| compound | symmetry | system | functional | remark | surface energy γ [J/m^2] |
|---|---|---|---|---|---|
| rhombohedral Pb4SnSe3Te2 | R3m, rhombohedral | (11-20) face, 8.9-Å-thick slab | r²SCAN+rVV10 | doubtful: it includes the strain energy of another functional's geometry | 0.39 |